{"formula": "ScGaN₂", "sg": "R3̄m, no. 166", "case": "neutral Ga vacancy (VGa), 28-atom simulation cell", "xc": "hybrid DFT (HSE06)", "theoretical widest gap near the Fermi level [eV]": 2.144, "theoretical gap between filled and empty levels [eV]": 0.000, "net spin moment of the cell [μB]": 3, "largest spin moment on one atom [μB]": 0.308}